Computed values

Crystal	Symmetry	Case	Method	Remark	Result
In5As4P	I-4	-	HSE06 hybrid DFT	-	calculated least direct gap 0.55 eV; calculated band gap with spin-orbit coupling 0.44 eV
InGaAl2N4	I-4	-	HSE06 hybrid DFT	-	volume 11.7 Å³ per atom
WNiP2	P63/mmc	interstitial H	r2SCAN meta-GGA	-	binding energy of one added H atom -0.97 eV; volume that one added H atom takes up 2.7 Å³; change of the cell's net moment with one H atom added 0.00 μB
V3O7	Pmma	-	r2SCAN meta-GGA	-	volume 12.3 Å³ per atom
Ti$_3$C$_2$Bi$_2$	No. 164	no spin	r2SCAN+rVV10	-	density 8.10 g/cm³; cohesive energy 5.73 eV/atom; states at Fermi level 0.351 per eV per atom
YSc$_2$CdN	No. 123	-	r2SCAN meta-GGA	-	volume 19.3 Å³ per atom
Ti$_9$Ta$_3$Sn$_6$C$_8$	No. 6	-	r2SCAN meta-GGA	-	magnetic moment 0.00 μB per atom
Al$_2$VO$_4$	No. 74	-	r2SCAN meta-GGA	-	bulk modulus 208 GPa
CsTa₄Te₆	P1̄, no. 2	-	r2SCAN+rVV10	-	formation energy -0.55 eV per atom
Cs$_3$ErAs$_2$	No. 72	-	HSE06 hybrid DFT	4f levels left out	calculated band gap 1.19 eV
Mn2Os3Si	Immm	-	r2SCAN meta-GGA	-	density 15.00 g/cm³; energy above competing phases 4 meV/atom; cohesive energy 6.12 eV/atom; states at Fermi level 0.46 per eV per atom
Cs$_2$LiScCl$_6$	No. 225	-	r2SCAN+rVV10	-	density 3.35 g/cm³; energy above competing phases -21 meV/atom; cohesive energy 3.99 eV/atom